Simulation summary

bond scission step NiCl$_{2}$* → NiCl* + Cl* on the Al/Ni-terminated (110) facet of NiAl at an initial coverage of 12.8 H* per nm², in-plane cell area 0.94 nm² / optB88-vdW//rev-vdW-DF2 (remark: this method puts whole depositions too far uphill; the layer rearranges into a higher form than its reference, and a lower one may exist) / reaction energy with each species adsorbed separately -0.07 eV
SiClCH3(ads) → SiCH3(ads) + Cl(ads) on C54-TiSi2(131) (Si/Ti termination, a < b < c) / RPBE//rev-vdW-DF2 (remark: not checked against measurements) / reaction energy with each species adsorbed separately -1.07 eV
vitreous LaAlO$_{3}$, reaction Al-O + H2 → Al-H + H-O of one molecule with one Al-O bond, averaged over 3 representative bonds / r2SCAN+rVV10 (remark: this method missed its lab check on reaction energies; a learned potential made the glass; the search is unsure in glasses with a metal; many such bonds gave no path; at some sites the attacked bond doesn't fully break) / reaction energy relative to the gas-phase molecule and the pristine glass (negative = exothermic) 1.61 eV
reaction Al(CH3CH(CH2)CH3)Cl* → AlCl* + CH3CH(CH2)CH3* on Al/Cu-terminated θ-CuAl2(101) / optB88-vdW//rev-vdW-DF2 (remark: this method puts whole depositions too far uphill) / reaction energy with each species adsorbed separately 0.17 eV